Crystal & Case & Method & Remark & C_Q(¹⁷O) [MHz] & Site spin magnetisation (Voronoi-cell integration) [electrons] \\
\hline
α-quartz germanium dioxide & yttrium replacing germanium (Y_Ge), charge +2, spin 3/2, about C1 symmetry, nucleus: O with 2 Ge at 1.75 Å, 5.13 Å from the atom with the most spin & r2SCAN on HSE06 geometries & a lower, rearranged state exists; a state with opposed spins is lower; the ground state is unsure & -6.87 & 0.055 \\